Simulation summary

P3112 V6C5(0001) on Pnma SrCO3(100) was studied in r2SCAN+rVV10 (remark: this method failed a lab check: work of separation), where its work of separation equals 0.88 J/m².